DFT results

(100)-oriented LaYNiI surface (space group Pnma, no. 62), alternate slab termination, spin-restricted / r2SCAN+rVV10 / surface energy 0.58 J/m²
CsCl-type CaPd (space group Pm-3m) / GGA-PBE / formation energy -0.66 eV per atom
Ba3Y2O5Se (space group Pmm2, no. 25) / r2SCAN meta-GGA / formation energy -3.19 eV per atom
RbIr2P2 (space group I4/mmm), (001) surface / r2SCAN+rVV10 / surface energy 0.52 J/m²
K2CdO2 (space group Pbcn) / r2SCAN meta-GGA / formation energy -1.30 eV per atom
Ce3Ni2B2N3 (space group I4/mmm, no. 139) / r2SCAN+rVV10 / formation energy -1.26 eV per atom
H|Si4|Cl at +1.5% strain with 16×10¹² electrons per cm² / VASP (PBE, rigid bands) / Stark shift of the gap -78 meV / capacitance-equivalent thickness 1.78 nm
CeSbH (space group P63/mmc) / HSE06 hybrid DFT / calculated band gap 0.69 eV
Y2Ru2Al (space group C2/c, no. 15) / r2SCAN meta-GGA / net magnetic moment 0.00 μB per atom
(0001)-oriented Au3InBi surface (space group P-3m1, no. 164) / r2SCAN+rVV10 / surface energy 0.32 J/m²
ThNBr (space group P4/nmm) / HSE06+D3 / volume 20.1 Å³ per atom
gallium dichloride (GaCl2) (space group Pnna, no. 52) / HSE06 hybrid DFT / calculated band gap 4.55 eV